Simulation summary

Formula, Symmetry, Case, Theory, Remark, Vacuum work function [eV]
Ga3PdCa3Ge2, P-62m, "(10-10) surface plane, slab thickness = 6.0 Å", DFT (PBEsol), -, 3.39
Ta2NbWC4, P4mm, "(110) surface, 11.1 Å film", v2-sregTM, -, 3.85
UPAs, P4/nmm, "(100) surface plane, slab thickness = 7.6 Å", PBEsol+SOC, doubtful, 4.21
ZnLaAsN, R3m, "(11-20) surface plane, slab thickness = 5.9 Å", mBEEF, -, 4.04
Mo3V2Nb4, P-3m1, "(0001) surface plane, slab thickness = 16.3 Å", r2SCAN+SOC, -, 3.94
SnTi6Sb2, P-62m, "(10-10) surface plane, slab thickness = 6.2 Å", DFT (r2SCAN), -, 4.06
Rh2LaP2, P4/nmm, "(100) surface plane, slab thickness = 8.3 Å", r2SCAN+SOC, -, 3.90
Ga2Ru2Sc, P4/mbm, "(100) surface plane, slab thickness = 14.1 Å", mBEEF, -, 4.49